Computed values

With LAK on r2SCAN geometries, we obtain for a Ga atom (bonded to 4 O; 3.39 Å from the defect) at an O vacancy holding one H (charge -1; as H on metal; the missing O was bonded to 1 Ga and 2 Zn; nearest metals Ga at 1.7 Å, Zn at 1.9 Å, Zn at 2.1 Å, Ga at 3.2 Å and Ga at 3.6 Å) in amorphous InGaZnO4 (remark: such values missed their lab check; a learned potential made the glass; it may ionize in a larger cell; metals trap two of the electrons, and in HSE06 such forms are almost never as stable as charge +1) a C_Q(⁷¹Ga) of 21.9 MHz.